compound; symmetry; method; ΔH_f [eV atom⁻¹]
Nb₂GaC; R-3m; PBEsol; -0.54